Simulation summary

monoclinic thallium manganese vanadium fluoride TlMnVF₆ (C2, monoclinic) was studied in r2SCAN+U, where its cell volume per atom equals 17.2 Å3/atom. Within r2SCAN+rVV10, monoclinic SrAs₂S₄ (Cc, monoclinic) is found to have an effective mass of electrons of 1.30 mₑ. Within r2SCAN meta-GGA, orthorhombic La-Co-Cu compound La₂CoCu₃ (Pmm2, orthorhombic) is found to have a density of electronic states at ε_F of 0.64 per eV per atom. Within r2SCAN+U, hexagonal KMn(CO₃)F (P6̄c2, hexagonal) is found to have a valence-band separation E_v1 − E_v2 within the VBM spin channel of 0.00 eV. Within HSE06 hybrid DFT, Fe2TcCl8 (C2/m) is found to have a calculated smallest direct gap of 1.69 eV. CaLaFeTaO6 (Pc) was studied in r2SCAN+U, where its elastic shear modulus equals 60.2 GPa, its E equals 160 GPa, its Poisson's ratio σ equals 0.33, its crystal density equals 6.75 g/cm^3, its incompressibility K equals 156 GPa and its universal anisotropy equals 0.26. orthorhombic Hf₂AsPS₂ (Imm2, orthorhombic) was studied in r2SCAN meta-GGA, where its mean Bader atomic volume of hafnium equals 12.4 Å^3, its mean Bader atomic volume of arsenic equals 21.6 Å^3, its mean Bader atomic volume of phosphorus equals 20.9 Å^3 and its mean Bader atomic volume of sulfur equals 21.1 Å^3. Within r2SCAN shifted to the HSE06 gap, monoclinic SrCaGaGeN (P2₁/m, monoclinic) is found to have a n at 589 nm along the indicatrix axis 20° from the crystallographic c axis of 2.76, a b-axis refractive index at 589 nm of 3.63 and a refractive index at 589 nm in a direction 38° from the a axis of 3.61.